Calculated properties

| Crystal | System | Method | Remark | Result |
|---|---|---|---|---|
| thermal ALD of Ru on Ru(10-11) from Ru(tmm)(CO)3, then O2 | doses: 10 Pa for 2 s then 100 Pa for 10 s, with 5 s purges, tmm: trimethylenemethane | a mean-field microkinetic model on r2SCAN+rVV10//rev-vdW-DF2 (worse than guessing on published processes) | this model missed its lab check; the model has no sink for the precursor's carbon, so any that stays limits growth; saturation is unsure, as dense layers rebuild the surface | minimum temperature of the ALD window, scanned from 50 to 400 °C 150 °C |
| thermal ALD of W on W(110) using WOCl₄ and B₂H₆ | doses: 10 Pa for 2 s then 100 Pa for 10 s, with 5 s purges | a mean-field microkinetic model on RPBE//rev-vdW-DF2 (worse than guessing on published processes) | this model missed its lab check | minimum temperature of the ALD window, scanned from 50 to 400 °C 250 °C; upper temperature limit of the ALD window (scanned from 50 to 400 °C) 400 °C |